First-principles data

Compound, Symmetry, System, Functional, Remark, Result
zinc-blende AlP, F-43m, Si on P's site, r2SCAN, -, Bader charge of the Si atom (defect charge -1) -2.47 e
α-GeTe, -, Si at an interstitial site, r2SCAN+rVV10, the guest may have taken a host atom's site; this charge state isn't settled, Bader charge of the Si atom (defect charge +2) 0.49 e